Simulation summary

Formula; Symmetry; Case; Theory; Remark; Result
Ca5Hg3; I4/mcm; (001) surface; r2SCAN; -; work function 3.00 eV
Ca4Co3C5; P-1; (01-1) surface; r2SCAN; perhaps lowered by a distortion; γ_surf 1.08 J/m²